[ωB97M-V//ωB97X-D3(BJ)] gas-phase dissociation GeH2Me⁻ → GeHMe⁻ + H (remark: not checked against measurements): energy of dissociation at 0 K = 3.01 eV
[transition-state theory on r²SCAN+rVV10] amorphous MoO₃ with 4.1 × 10¹⁴ OH/cm² (model of Mo native oxide), reaction [C2H3O2]* + Hf(NMe2)4 → NMe2* + [C2H3O2]Hf(NMe2)3* (Hf(NMe2)4 = tetrakis(dimethylamido)hafnium) at a full inhibitor layer of acetic acid (bound by AcOH + OH* → C2H3O2* + H2O; 4.1 per nm²), supercell area 1.46 nm², p_gas = 10 Pa (remark: not checked against measurements; a lower path may exist; from a constrained structure, not a true saddle; one patch of a glass that a learned potential made; the reference layer relaxed to a lower form; with estimated vibrations): log10 of the reverse rate constant in s⁻¹ at 250 °C = 11.9